PET-OMAD-S (machine-learned potential) gives the Y-Al-Bi compound Y4AlBi5 (I4/m) a frequency of the lowest Γ-point optical mode (negative values denote imaginary frequencies) of -34.68 cm⁻¹.
r2SCAN gives LaNiGa3 (I4mm) an average volume per atom of 18.7 Å³ per atom.
r2SCAN predicts that In4N3P (Cc) has a formation energy from the elements of -0.06 eV atom⁻¹.
N12 gives the K-Al compound KAl6 (Pm-3m) a frequency of the lowest Γ-point optical mode (negative values denote imaginary frequencies) of 18.15 cm⁻¹.